crystal; system; theory; remark; lowest-formation-energy charge state with the Fermi level at the valence band edge of amorphous InGaZnO4 [e]; stable charge state at the CBM of amorphous InGaZnO4 [e]
Ga vacancy with added 2 H near the interface of amorphous SiO2 on amorphous InGaZnO4 (model 2); a-InGaZnO4 side of interface 1, d = 2.4 Å; TASK; "one site in one model; shallow levels aren't counted; includes a wider rearrangement of the stack"; 3; -1
an O vacancy with added 2 F near the interface of amorphous Al2O3 on amorphous InGaZnO4; 0.7 Å into the amorphous InGaZnO4 from interface 2; HISS; "one site in one model; shallow levels aren't counted"; 2; 0.00